Relaxed structures from a DFT study of Mn on In's site at the In core of the 90° Shockley partial in InP (F-43m)

They can include metastable forms and reference structures, such as a clean host or a free molecule. Learned potentials proposed many of the starting structures, and made any amorphous part.

The defect in the dipole's cell (In287MnP288, net moment 4 μB), relaxed in r2SCAN:
576
Lattice="20.4103 -20.5032 0.021 22.9027 20.5032 -0.0398 0 0 16.707" pbc="T T T"
In 23.627 -16.661 0.015
P 11.417 -10.669 0.023
P 21.138 -7.262 0.001
P 28.304 -7.264 0
In 8.96 -6.363 0.018
In 23.547 -6.398 -0.001
In 30.704 -6.432 0.022
P 30.784 -3.865 0.008
P 37.697 -3.932 0
P 8.868 -3.814 0.021
In 3.982 -2.964 0.012
In 18.926 -2.99 -0.005
P 19.345 -0.453 -0.009
In 1.144 0.431 0.006
Mn 8.258 0.461 0.038
P 36.88 2.935 -0.006
P 22.062 2.99 -0.013
In 17.344 3.881 -0.009
In 24.48 3.868 -0.014
P 17.424 6.428 0.001
P 24.595 6.423 -0.007
P 31.882 6.361 0.04
In 19.817 7.274 -0.006
In 27.016 7.271 0
In 34.306 7.251 -0.006
P 12.641 9.778 -0.015
P 19.838 9.827 0.003
P 27.054 9.832 -0.005
In 15.035 10.618 0.031
In 22.235 10.694 -0.009
In 29.473 10.693 0.009
P 22.19 13.253 -0.015
P 29.447 13.255 -0.013
In 17.392 14.022 -0.004
In 24.596 14.112 -0.019
P 24.471 16.669 -0.036
In 19.644 17.493 -0.03
P 3.574 -0.427 0.074
In 14.479 0.583 0.147
In 31.865 3.782 0.113
P 15.006 13.169 0.087
In 33.188 -3.088 0.288
P 33.937 -0.616 0.902
In 11.917 0.575 1.505
P 36.009 -0.63 1.743
P 12.749 -3.73 1.937
In 12.672 -6.308 2.033
P 30.051 -0.497 2.005
In 25.381 0.448 1.99
In 40.862 0.448 2.039
P 11.391 3.037 2.011
In 6.759 3.896 2.013
In 9.059 7.278 2.026
In 23.235 17.515 2.05
P 22.858 20.061 2.043
P 17.629 -17.507 2.09
In 20.042 -16.649 2.096
P 19.914 -14.095 2.094
P 27.078 -14.058 2.067
In 15.031 -13.268 2.099
In 22.321 -13.242 2.092
P 15.037 -10.689 2.094
P 22.286 -10.683 2.088
P 29.447 -10.681 2.076
In 31.857 -9.902 2.086
In 10.215 -9.765 2.118
In 17.464 -9.826 2.095
In 24.684 -9.82 2.089
P 31.846 -7.363 2.091
P 17.518 -7.258 2.098
P 24.721 -7.264 2.085
P 10.232 -7.181 2.106
In 19.945 -6.406 2.091
In 27.121 -6.422 2.084
P 27.228 -3.862 2.074
P 5.253 -3.79 2.107
P 20.098 -3.844 2.094
In 36.518 -3.143 2.102
In 22.522 -2.968 2.077
In 29.625 -3.039 2.093
In 15.263 -2.939 2.056
In 7.672 -2.845 2.128
P 15.827 -0.433 2.092
P 22.938 -0.426 2.055
In 4.883 0.433 2.118
In 18.222 0.429 2.086
P 4.396 2.972 2.077
P 18.485 2.982 2.078
P 25.702 2.995 2.061
In 35.546 3.72 2.08
In 28.158 3.827 2.072
In 13.755 3.935 2.052
In 20.883 3.854 2.078
P 35.507 6.317 2.07
P 20.997 6.411 2.083
P 28.24 6.394 2.081
P 13.826 6.467 2.079
In 30.674 7.242 2.132
In 16.233 7.256 2.091
In 23.399 7.284 2.083
P 16.242 9.802 2.113
P 23.438 9.844 2.082
P 30.705 9.822 2.096
In 18.632 10.659 2.092
In 25.85 10.709 2.082
P 18.589 13.213 2.093
P 25.825 13.271 2.072
In 20.975 14.087 2.076
In 28.243 14.151 2.077
P 20.846 16.643 2.058
In 34.227 -6.542 2.221
P 7.37 -0.301 2.16
P 33.033 2.885 2.251
P 34.169 -4.003 2.409
In 32.354 0.416 2.65
P 12.303 -0.431 3.872
In 28.829 0.429 4.037
In 37.094 0.426 3.993
In 11.63 -2.9 4.095
P 26.443 -0.437 4.127
P 39.574 -0.437 4.056
In 1.166 0.435 4.142
P 14.907 2.978 4.121
P 36.851 2.969 4.15
P 7.858 3.107 4.143
In 39.293 3.837 4.131
In 10.245 3.936 4.124
P 10.249 6.479 4.119
P 24.451 16.656 4.142
In 19.645 17.526 4.134
P 21.232 -17.52 4.183
In 23.634 -16.663 4.183
P 16.277 -14.106 4.181
P 23.505 -14.107 4.181
In 25.899 -13.252 4.173
In 18.699 -13.248 4.18
P 11.421 -10.682 4.197
P 18.677 -10.688 4.178
P 25.853 -10.698 4.174
In 28.249 -9.874 4.168
In 13.835 -9.771 4.174
In 21.091 -9.831 4.176
P 21.141 -7.272 4.174
P 28.249 -7.33 4.173
P 13.862 -7.187 4.154
In 30.662 -6.595 4.186
In 16.311 -6.366 4.18
In 23.545 -6.401 4.171
In 9.03 -6.231 4.193
P 30.644 -4.07 4.165
P 37.709 -3.904 4.204
P 16.428 -3.8 4.185
P 23.687 -3.845 4.165
P 9.062 -3.627 4.196
In 3.954 -2.978 4.18
In 18.895 -2.967 4.174
In 26.092 -2.985 4.16
P 3.579 -0.434 4.151
P 19.325 -0.43 4.212
In 14.69 0.411 4.2
In 21.764 0.438 4.164
P 29.354 2.949 4.183
P 22.073 2.988 4.16
In 17.298 3.833 4.162
In 24.494 3.858 4.151
P 17.401 6.391 4.178
P 24.61 6.421 4.163
P 31.878 6.352 4.244
In 34.31 7.235 4.165
In 12.645 7.286 4.169
In 19.797 7.251 4.171
In 27.03 7.283 4.165
P 12.639 9.826 4.173
P 19.827 9.807 4.176
P 27.079 9.852 4.165
In 15.048 10.611 4.21
In 22.223 10.681 4.17
In 29.501 10.737 4.175
P 22.181 13.239 4.163
P 29.511 13.317 4.16
In 17.397 14.043 4.188
In 24.584 14.101 4.157
In 31.849 3.773 4.333
P 15.029 13.152 4.263
In 8.336 0.585 4.375
In 32.93 -3.126 4.489
P 32.255 -0.635 5.128
In 10.815 0.592 5.656
P 30.175 -0.63 5.948
P 36.131 -0.502 6.139
In 40.834 0.432 6.145
In 29.586 -3.126 6.238
P 22.938 -0.433 6.25
In 25.348 0.462 6.24
P 11.425 3.036 6.179
In 20.881 3.842 6.246
In 13.81 3.862 6.228
In 28.123 3.857 6.243
P 13.831 6.417 6.239
In 9.062 7.276 6.221
P 25.805 13.244 6.244
In 20.977 14.096 6.248
In 28.22 14.108 6.242
P 20.842 16.656 6.226
In 23.232 17.526 6.227
P 22.868 20.076 6.187
P 17.603 -17.52 6.263
In 20.022 -16.663 6.267
P 19.902 -14.105 6.271
P 27.078 -14.064 6.277
In 22.311 -13.251 6.269
In 15.073 -13.225 6.27
P 15.054 -10.658 6.258
P 22.277 -10.691 6.268
P 29.448 -10.68 6.26
In 31.852 -9.879 6.288
In 10.217 -9.766 6.282
In 17.48 -9.815 6.264
In 24.676 -9.829 6.259
P 17.53 -7.254 6.254
P 24.707 -7.274 6.262
P 31.846 -7.337 6.298
P 10.231 -7.18 6.278
In 19.954 -6.403 6.259
In 27.11 -6.45 6.264
In 12.671 -6.304 6.266
P 27.192 -3.895 6.26
P 5.205 -3.844 6.264
P 20.104 -3.846 6.25
P 12.741 -3.72 6.272
In 36.512 -3.05 6.276
In 22.527 -2.974 6.254
In 7.616 -2.921 6.266
In 15.244 -2.916 6.297
P 6.991 -0.435 6.322
In 4.624 0.423 6.299
In 18.107 0.432 6.303
P 4.377 2.982 6.263
P 18.474 2.977 6.252
P 25.682 3.006 6.251
In 35.64 3.843 6.28
In 6.749 3.888 6.261
P 20.995 6.402 6.256
P 28.229 6.417 6.262
P 35.557 6.403 6.256
In 16.225 7.247 6.27
In 23.399 7.269 6.25
In 30.661 7.268 6.307
P 16.241 9.796 6.296
P 23.433 9.829 6.255
P 30.7 9.841 6.271
In 18.634 10.649 6.265
In 25.844 10.685 6.253
P 18.597 13.201 6.266
In 34.238 -6.531 6.367
P 15.647 -0.377 6.412
P 33.219 2.939 6.433
P 34.195 -3.986 6.485
In 33.85 0.464 6.822
P 10.571 -0.438 8.031
In 29.124 0.437 8.19
In 37.373 0.402 8.173
In 25.891 -13.2 8.348
P 25.871 -10.65 8.35
In 28.276 -9.82 8.346
P 13.895 -7.232 8.329
In 16.335 -6.397 8.348
P 16.485 -3.843 8.341
P 23.694 -3.834 8.346
In 18.928 -2.986 8.347
In 26.101 -2.958 8.341
In 11.27 -2.905 8.262
P 19.358 -0.451 8.336
P 39.763 -0.451 8.285
P 26.635 -0.428 8.256
In 21.761 0.444 8.325
P 36.881 2.934 8.348
P 7.927 2.983 8.327
P 22.065 2.992 8.34
P 29.387 2.979 8.31
P 14.996 3.106 8.335
In 10.286 3.894 8.278
In 17.37 3.901 8.347
In 24.482 3.868 8.339
In 39.297 3.85 8.327
P 10.25 6.442 8.302
P 24.596 6.423 8.346
In 12.651 7.249 8.326
In 19.829 7.284 8.348
In 34.306 7.252 8.348
P 12.647 9.792 8.339
P 27.052 9.829 8.348
In 22.237 10.696 8.344
P 29.442 13.248 8.34
P 22.186 13.253 8.339
In 17.396 14.026 8.35
In 24.591 14.107 8.333
P 24.46 16.662 8.317
In 19.647 17.495 8.324
P 21.216 -17.522 8.36
In 23.613 -16.657 8.365
P 16.281 -14.094 8.363
P 23.508 -14.097 8.359
In 18.702 -13.239 8.362
P 11.416 -10.668 8.377
P 18.675 -10.677 8.358
In 13.843 -9.802 8.353
In 21.09 -9.822 8.355
P 21.137 -7.261 8.354
P 28.304 -7.264 8.354
In 8.953 -6.367 8.371
In 23.546 -6.396 8.352
In 30.704 -6.432 8.375
P 30.785 -3.864 8.362
P 37.7 -3.928 8.354
P 8.853 -3.813 8.37
In 3.97 -2.979 8.362
P 3.534 -0.442 8.423
In 1.112 0.427 8.359
In 8.183 0.409 8.39
P 17.438 6.444 8.356
P 31.881 6.361 8.393
In 27.017 7.269 8.353
P 19.842 9.834 8.356
In 15.041 10.627 8.385
In 29.472 10.687 8.362
P 15.009 13.176 8.441
In 14.535 0.593 8.548
In 31.865 3.782 8.466
In 33.189 -3.088 8.642
P 33.939 -0.616 9.256
In 12.047 0.595 9.819
P 36.012 -0.629 10.098
P 12.755 -3.721 10.28
In 25.383 0.449 10.343
P 17.628 -17.509 10.446
P 19.913 -14.095 10.448
P 27.078 -14.059 10.421
In 22.319 -13.24 10.447
P 15.037 -10.689 10.447
P 22.285 -10.682 10.441
P 29.447 -10.68 10.43
In 31.857 -9.9 10.441
In 17.464 -9.826 10.448
In 24.684 -9.819 10.442
P 31.846 -7.361 10.446
P 24.72 -7.262 10.438
In 19.944 -6.404 10.444
In 27.121 -6.421 10.437
In 12.674 -6.299 10.383
P 27.227 -3.861 10.428
P 20.099 -3.842 10.446
In 22.523 -2.965 10.431
In 29.624 -3.039 10.446
In 15.279 -2.93 10.408
P 30.05 -0.497 10.358
P 22.941 -0.424 10.408
In 40.868 0.447 10.402
P 4.388 2.977 10.425
P 11.418 3.038 10.368
P 18.5 2.984 10.435
P 25.703 2.996 10.415
In 35.546 3.719 10.434
In 28.159 3.828 10.426
In 6.751 3.897 10.39
In 13.778 3.942 10.399
In 20.892 3.856 10.435
P 35.507 6.316 10.423
P 21.002 6.413 10.438
P 28.24 6.395 10.436
P 13.837 6.475 10.434
In 9.061 7.279 10.385
In 16.241 7.264 10.445
In 23.402 7.283 10.437
P 23.437 9.842 10.436
In 18.636 10.664 10.447
In 25.847 10.702 10.436
P 18.59 13.217 10.448
P 25.815 13.262 10.427
In 20.977 14.089 10.431
In 28.231 14.13 10.432
P 20.847 16.646 10.414
In 23.236 17.515 10.407
P 22.868 20.063 10.419
In 20.04 -16.65 10.453
In 15.031 -13.268 10.453
In 10.215 -9.761 10.471
P 17.519 -7.258 10.45
P 10.232 -7.175 10.459
P 5.227 -3.814 10.463
In 36.519 -3.142 10.457
In 7.651 -2.917 10.499
P 15.906 -0.444 10.461
In 4.781 0.432 10.488
In 18.276 0.427 10.454
In 30.675 7.243 10.486
P 16.246 9.81 10.468
P 30.705 9.824 10.451
In 34.227 -6.541 10.576
P 7.231 -0.381 10.602
P 33.033 2.885 10.604
P 34.17 -4.002 10.764
In 32.354 0.416 11.002
P 12.316 -0.421 12.211
In 37.094 0.427 12.348
In 11.643 -2.886 12.437
P 39.575 -0.437 12.415
In 28.829 0.43 12.391
P 21.234 -17.521 12.539
In 23.635 -16.661 12.543
P 16.277 -14.106 12.535
P 23.506 -14.106 12.534
In 18.699 -13.248 12.535
In 25.899 -13.249 12.527
P 11.421 -10.681 12.549
P 18.677 -10.687 12.531
P 25.852 -10.696 12.527
In 28.25 -9.872 12.523
In 13.835 -9.77 12.526
In 21.091 -9.831 12.53
P 21.14 -7.271 12.527
P 28.249 -7.329 12.527
P 13.863 -7.186 12.504
In 30.662 -6.594 12.54
In 16.313 -6.368 12.534
In 23.544 -6.4 12.524
P 30.643 -4.069 12.519
P 16.434 -3.805 12.538
P 23.686 -3.843 12.518
In 3.956 -2.979 12.547
In 18.899 -2.967 12.528
In 26.091 -2.984 12.514
P 26.442 -0.436 12.482
In 1.177 0.434 12.528
In 14.71 0.398 12.532
In 21.786 0.439 12.529
P 29.354 2.95 12.537
P 14.911 2.971 12.473
P 22.079 2.99 12.519
P 36.852 2.97 12.504
P 7.86 3.11 12.506
In 17.299 3.832 12.512
In 39.293 3.837 12.487
In 10.252 3.932 12.466
In 24.497 3.86 12.508
P 17.403 6.39 12.532
P 24.612 6.423 12.519
P 10.251 6.476 12.475
In 34.31 7.236 12.518
In 12.645 7.287 12.518
In 19.798 7.252 12.525
In 27.032 7.285 12.521
P 12.639 9.827 12.527
P 19.829 9.808 12.53
P 27.081 9.854 12.52
In 22.224 10.682 12.525
In 29.503 10.739 12.531
P 22.182 13.24 12.519
P 29.514 13.32 12.515
In 17.397 14.043 12.543
In 24.585 14.102 12.514
P 24.453 16.658 12.499
In 19.646 17.526 12.49
In 9.034 -6.228 12.551
P 37.71 -3.904 12.559
P 9.07 -3.622 12.56
P 3.596 -0.432 12.573
P 19.355 -0.434 12.585
P 31.878 6.353 12.598
In 15.049 10.612 12.564
P 15.029 13.153 12.618
In 8.338 0.59 12.722
In 31.849 3.774 12.687
In 32.929 -3.125 12.842
P 32.254 -0.635 13.481
In 10.815 0.584 13.996
P 30.175 -0.631 14.302
P 36.127 -0.502 14.491
In 40.834 0.433 14.505
P 11.407 3.027 14.536
P 17.606 -17.518 14.618
In 20.027 -16.662 14.625
P 19.903 -14.104 14.625
P 27.079 -14.058 14.629
In 22.313 -13.252 14.625
In 15.073 -13.224 14.623
P 15.053 -10.658 14.611
P 22.277 -10.692 14.621
P 29.449 -10.679 14.614
In 31.853 -9.879 14.642
In 10.218 -9.767 14.635
In 17.48 -9.815 14.618
In 24.675 -9.828 14.613
P 17.53 -7.255 14.61
P 24.707 -7.273 14.615
P 10.234 -7.182 14.632
In 19.954 -6.404 14.614
In 27.109 -6.449 14.618
In 12.673 -6.306 14.617
P 27.192 -3.894 14.614
P 5.231 -3.816 14.623
P 20.105 -3.848 14.607
P 12.745 -3.722 14.616
In 29.585 -3.125 14.592
In 36.511 -3.051 14.63
In 22.527 -2.975 14.61
In 7.644 -2.873 14.641
In 15.246 -2.925 14.648
P 22.945 -0.435 14.617
In 25.353 0.462 14.6
P 4.389 2.987 14.615
P 18.468 2.977 14.607
P 25.684 3.006 14.607
In 20.877 3.842 14.602
In 35.639 3.843 14.634
In 6.763 3.896 14.641
In 13.789 3.859 14.565
In 28.125 3.858 14.598
P 13.825 6.413 14.59
P 20.994 6.403 14.611
P 28.23 6.418 14.617
P 35.557 6.403 14.609
In 16.22 7.243 14.621
In 9.062 7.276 14.576
In 23.399 7.272 14.605
P 23.437 9.833 14.61
P 30.701 9.842 14.626
In 18.632 10.647 14.619
In 25.849 10.695 14.607
P 18.597 13.199 14.62
P 25.817 13.256 14.599
In 20.977 14.096 14.604
In 28.234 14.13 14.597
P 20.843 16.655 14.581
In 23.234 17.527 14.585
P 22.868 20.076 14.557
P 31.846 -7.338 14.653
In 34.238 -6.532 14.721
In 4.731 0.44 14.692
In 18.111 0.432 14.657
In 30.662 7.269 14.662
P 16.239 9.792 14.65
P 34.194 -3.987 14.839
P 7.139 -0.366 14.792
P 15.646 -0.385 14.757
P 33.218 2.94 14.786
In 33.847 0.464 15.176
P 10.467 -0.474 16.399
In 29.126 0.437 16.545
In 37.367 0.403 16.524
In 11.29 -2.911 16.614
P 39.754 -0.454 16.635
P 26.639 -0.43 16.613
In 10.218 3.854 16.625
P 21.226 -17.52 16.714
P 16.281 -14.093 16.716
P 23.512 -14.099 16.713
In 18.702 -13.239 16.716
In 25.893 -13.197 16.703
P 18.675 -10.677 16.712
P 25.871 -10.647 16.703
In 13.843 -9.803 16.707
In 21.091 -9.824 16.709
In 28.276 -9.82 16.699
P 13.895 -7.233 16.682
In 16.334 -6.398 16.703
P 16.481 -3.843 16.699
P 23.695 -3.836 16.701
In 26.102 -2.959 16.695
In 21.753 0.442 16.683
P 7.877 2.878 16.681
P 29.388 2.978 16.665
P 14.952 3.092 16.686
In 39.296 3.852 16.68
P 10.235 6.413 16.654
In 12.634 7.231 16.677
